Computed values

Ba4N2HBr (space group #166)
functional: PBEsol
calculated direct gap Eg,dir: 1.056 eV

Yb2OS2(010) surface (space group #14), film thickness 6.7 Å
functional: HSE06
remark: 4f levels left out
calculated direct gap Eg,dir: 3.377 eV

AuAlS2(001) surface (space group #15), film thickness 14.6 Å
functional: mTASK
calculated direct gap Eg,dir: 3.026 eV

GaBNP (space group #156)
functional: r2SCAN
calculated direct gap Eg,dir: 0.731 eV

Ag2GeSTe2 (space group #36)
functional: HSEsol
calculated direct gap Eg,dir: 0.886 eV

RbNaS (space group #129)
functional: TASK
calculated direct gap Eg,dir: 5.221 eV

GeSi5(001) surface (space group #13), d_slab = 12.3 Å, hydrogen termination
functional: r2SCAN+rVV10
calculated direct gap Eg,dir: 1.317 eV

Sc3NO3(010) surface (space group #11), film thickness 7.8 Å
functional: HSE06
calculated direct gap Eg,dir: 2.816 eV